Calculated properties

| formula | system | functional | remark | result |
|---|---|---|---|---|
| (100)-oriented silicon with 13.5 × 10¹⁴ fluorine atoms/cm² added to its bare p(2×2) asymmetric-dimer surface | one impact of a neutral 50 eV Ar atom, impinging along the normal, 0.1 Å off the middle of the widest gap between top atoms, lateral distances 1.44 Å to F sitting 0.5 Å below the top and 0.89 Å to Si sitting 3.5 Å below the top, 0 K slab, depths referenced to the host's top atom (positive below, negative above) | r²SCAN molecular dynamics | one trajectory, not a mean | kinetic energy of the projectile (at 26.8 fs) 41.33 eV; kinetic energy of the projectile (at 31.4 fs) 37.46 eV; kinetic energy of the projectile (at 39 fs) 11.86 eV; kinetic energy of the projectile (at 95.3 fs) 0.30 eV; kinetic energy of the projectile (at 221.3 fs) 0.44 eV; kinetic energy of the projectile (at 347.3 fs) 0.24 eV |
| restructured amorphous Si$_3$N$_4$ with fluorine and NH | one impact of a neutral 50 eV Ar atom, incident at 55° from the normal, on a line that passes 0.90 Å from H 0.7 Å above the top and 0.89 Å from N at the top, slab at 0 K, depths below the host's highest atom, negative above it | r²SCAN molecular dynamics | one trajectory, not a mean; a learned potential made the glass | kinetic energy of the projectile (at 22.6 fs) 28.55 eV; kinetic energy of the projectile (at 28.7 fs) 20.22 eV; kinetic energy of the projectile (at 63.4 fs) 8.97 eV; kinetic energy of the projectile (at 100.7 fs) 8.60 eV; kinetic energy of the projectile (at 131.2 fs) 8.96 eV; kinetic energy of the projectile (at 173.2 fs) 8.95 eV |